DFT results

a shorted capacitor of polar (Pca21) ZrO2 (001) between W(110) electrodes, 8 cation planes thick, bcc W strained to fit the film, abrupt single-domain model, polarization counted from cubic fluorite, with 1/2 N added for each outermost cation at its top interface by PBEsol on r2SCAN+rVV10 geometries (remark: not checked against measurements; such voltages were far off in lab checks, mostly with the wrong sign) => built-in voltage (top electron barrier minus bottom, at zero displacement field) -0.21 V
short-circuited TiN(111)/ZrO$_2$(001)/TiN(111) capacitor with a polar Pca2_1 film and Ti-terminated electrodes, 8 cation planes thick, rock-salt TiN strained to fit the film, abrupt single-domain model, polarization counted from cubic fluorite, with 1/2 O added for each outermost cation at its top interface by PBEsol on r2SCAN+rVV10 geometries (remark: not checked against measurements; a band edge is near the Fermi level in r2SCAN+rVV10, so carriers may spill into the film; electrons in the film probably pin an interface's barrier; such voltages were far off in lab checks, mostly with the wrong sign) => built-in voltage (top electron barrier minus bottom, at zero displacement field) -0.12 V
polar Pca2_1 HfO$_2$(111) slab between the (0001) faces of two ruthenium electrodes shorted together, 6 cation planes thick, hcp Ru strained to fit the film, abrupt single-domain model, polarization counted from cubic fluorite, with 1/2 H added for each outermost cation at its top interface by RPBE on r2SCAN+rVV10 geometries (remark: not checked against measurements; such voltages were far off in lab checks, mostly with the wrong sign) => built-in voltage (top electron barrier minus bottom, at zero displacement field) 0.03 V
short-circuited Ir(111)/Hf$_{0.5}$Zr$_{0.5}$O$_2$(111)/Ir(111) capacitor with the film in the ferroelectric Pca2_1 phase, 6 cation planes thick, ordered alloy, fcc Ir strained to fit the film, abrupt single-domain model, polarization counted from cubic fluorite, with 1/2 O removed and 1/2 N added for each outermost cation at its top interface by LDA on r2SCAN+rVV10 geometries (remark: not checked against measurements; such voltages were far off in lab checks, mostly with the wrong sign) => built-in voltage (top electron barrier minus bottom, at zero displacement field) -0.28 V
shorted capacitor of wurtzite Al0.67Sc0.33N (0001) on Pt(111) and under Nb-ended NbN(111), 8 cation planes thick, ordered alloy with zigzag chains of the rarer cation, fcc Pt and rock-salt NbN strained to fit the film, abrupt single-domain model by RPBE on r2SCAN+rVV10 geometries (remark: not checked against measurements; the top electrode is strained by up to 5.0%; a band edge is near the Fermi level in r2SCAN+rVV10, so carriers may spill into the film; such voltages were far off in lab checks, mostly with the wrong sign) => built-in voltage (top electron barrier minus bottom, at zero displacement field) -1.10 V
shorted capacitor of polar (Pca21) Hf0.5Zr0.5O2 (001) on Ti-ended TiN(111) and under Ir(111), 8 cation planes thick, ordered alloy, rock-salt TiN and fcc Ir strained to fit the film, abrupt single-domain model, polarization counted from cubic fluorite by r2SCAN+rVV10 (remark: not checked against measurements; the top electrode is strained by up to 6.9%; such voltages were far off in lab checks, mostly with the wrong sign) => built-in voltage (top electron barrier minus bottom, at zero displacement field) 1.67 V
a shorted capacitor of polar (Pca21) ZrO2 (001) between Mo(110) electrodes, 8 cation planes thick, bcc Mo strained to fit the film, abrupt single-domain model, polarization counted from cubic fluorite, with 1/2 O removed and 1/2 N added for each outermost cation at its top interface by LDA on r2SCAN+rVV10 geometries (remark: not checked against measurements; such voltages were far off in lab checks, mostly with the wrong sign) => built-in voltage (top electron barrier minus bottom, at zero displacement field) -0.37 V
short-circuited TaN(111)/Hf$_{0.5}$Zr$_{0.5}$O$_2$(001)/TaN(111) capacitor with a polar Pca2_1 film and Ta-terminated electrodes, 8 cation planes thick, ordered alloy, rock-salt TaN strained to fit the film, abrupt single-domain model, polarization counted from cubic fluorite, with 1/2 F added for each outermost cation at its top interface by RPBE on r2SCAN+rVV10 geometries (remark: not checked against measurements; an electrode reconstructed; such voltages were far off in lab checks, mostly with the wrong sign) => built-in voltage (top electron barrier minus bottom, at zero displacement field) -0.28 V
a shorted capacitor of wurtzite Al0.67Sc0.33N (0001) between Mo(110) electrodes, 8 cation planes thick, ordered alloy with zigzag chains of the rarer cation, bcc Mo strained to fit the film, single domain, with Ga in place of all the outermost cations at its top interface by r2SCAN+rVV10 (remark: not checked against measurements; an interface reacted; such voltages were far off in lab checks, mostly with the wrong sign) => built-in voltage (top electron barrier minus bottom, at zero displacement field) 0.14 V